hybrid DFT (HSE06) run on trigonal Cd6S2Se3Te(10-10) surface (space group P31m), 6.4 Å thin film finished: surface formation energy = 0.32 J m⁻²
SCAN+rVV10 run on TaCuAl6 (space group P4/mmm), Zn substituting for Cu, 1 in 4 (remark: doubtful: it includes the strain energy of another functional's geometry) finished: energy of substitution = 0.42 eV
DFT (r2SCAN) run on orthorhombic GaCdPd10As2 (space group Pmmm), Ag_Pd (next to 2 As), 5% Ag substitution finished: cell parameter a = 3.967 Å, lattice parameter b = 7.015 Å, unit cell dimension c = 8.018 Å, average distance from the dopant site to its 2 nearest neighbors = 2.644 Å, atomic volume change ΔΩ/Ω_0 = 0.663 %
DFT-PBEsol run on cubic Ga3RuSc (space group Pm-3m) finished: DOS within ~0.4 eV of E_F = 0.359 states/eV per atom
DFT-PBEsol run on Ta2NbC3 (space group Cmcm), (001) surface, 8.9 Å film finished: WF = 3.64 eV
hybrid DFT (HSE06) run on orthorhombic AgKCO3 (space group Ibca), F_O (4-fold site), site fraction 1/12 finished: energy of substitution = 0.96 eV
PET-OMAD-S (machine-learned potential) run on triclinic AuSbS2 (space group P-1), neutral Vac_S (2-fold site), 32-atom cell, μ_i = μ_i(pure element) finished: energy of formation = 1.26 eV
r2SCAN+SOC run on Li2UBr6 (space group C2/m), (010) surface, 11.7 Å film finished: net spin moment = 0.21 Bohr magnetons per atom
rVV10 run on orthorhombic MoTiV2S8 (space group Pmm2) finished: DOS within ~0.4 eV of E_F = 0.513 states/eV per atom, spin polarization near the Fermi level = 21.66 %, maximum local spin moment = 0.783 Bohr magnetons
DFT-PBEsol run on Th2Ge, (101) film, about 12 Å thick, with Sn for the outermost Ge finished: calculated bandgap = 0.00 eV
DFT (r2SCAN) run on orthorhombic MoSi2 (space group Pnma) finished: DOS within ~0.4 eV of E_F = 0.095 states/eV per atom
DFT-PBEsol run on monoclinic MnTiO4(001) surface (space group P2/c), 9.7 Å thin film (remark: not the ground state) finished: maximum local spin moment = 2.437 Bohr magnetons
r2SCAN+SOC run on HfTa4Si3 (space group I4/mcm), (101) surface, 11.3 Å film finished: WF = 4.10 eV
DFT (r2SCAN) run on Ba2CuO3 (space group Immm), La substituting for Ba, 1 in 10 (remark: doubtful: a missing or small moment may come from starting with too little spin, or none) finished: energy of substitution = -1.95 eV
DFT (r2SCAN) run on hexagonal V2Nb4TaN7 (space group P-6m2), C_N (site 2 of 4), 3.57% C substitution (remark: doubtful: the moment doesn't fit the electron count, so bands are partly filled on this k-mesh) finished: total magnetization of the cell = 0.523 Bohr magnetons, maximum local spin moment = 0.025 Bohr magnetons
PBEsol+SOC run on tetragonal MnCaAsH(100) surface (space group P4/nmm), 3.8 Å thin film finished: maximum local spin moment = 3.036 Bohr magnetons, magnitude of the largest atomic orbital magnetic moment = 0.030 Bohr magnetons